PBEsol on r2SCAN geometries run on Ti-site Mo in amorphous Ti35Al15N50, site-averaged (remark: not checked against measurements; a learned potential made the glass; the electronic state varies in some hops; some hops differ from the host atom's; sites were chosen for an easy hop of the host's atom) finished: vacancy-mechanism activation energy referenced to Ti self-diffusion, ΔE_m − E_b with E_b positive for attraction = 0.37 eV